Calculated properties

* trigonal Sn4S6TeSe in P3m1: HSE06+D3(BJ) (remark: doubtful: it includes the strain energy of another functional's geometry) Sn2S3Se–Sn2S3Te mixing energy (P-3m1 endmembers as reference) 3.958 meV/atom